crystal; space group; case; method; remark; maximum long-time d-shell magnetic moment in the paramagnetic phase [Bohr magnetons]; largest instantaneous d-shell magnetic moment [Bohr magnetons]
NiFe; No. 141; -; PBEsol+DMFT; -; 2.129; 2.534
MnGa6; No. 63; neutral point defect V_Mn, 28-atom simulation cell; PBEsol+DMFT; -; 0.682; 2.121
ScInMnSe3; No. 63; point defect Pb_In, 1 out of 6; PBEsol+DMFT; not the ground state; 4.088; 4.169
Mn2VPO7; No. 8; -; PBEsol+DMFT; -; 4.810; 4.830